HgTa$_2$O$_6$ (P4$_2$/mnm) by LDA (remark: doubtful: it includes the strain energy of another functional's geometry) => enthalpy of formation -2.59 eV per atom